First-principles data

When HfVSb [I4/mmm] (+0.5% biaxial strain parallel to (110)) is calculated with DFT-r2SCAN, the (110) out-of-plane strain is -0.191 %.

We ran DFT-r2SCAN on TaNbSn$_4$ [I422] (+1.5% biaxial strain parallel to (110)) and found that its (110) out-of-plane strain is -0.843 %.

When Zn$_7$CuO$_8$ [P4/mmm] (+1% biaxial strain parallel to (110)) is calculated with DFT-r2SCAN, the (110) out-of-plane strain is -0.925 %.

When trippkeite (CuAs$_2$O$_4$) (+1.5% biaxial strain parallel to (110)) is calculated with r2SCAN+D3(BJ), the (110) out-of-plane strain is -0.641 %.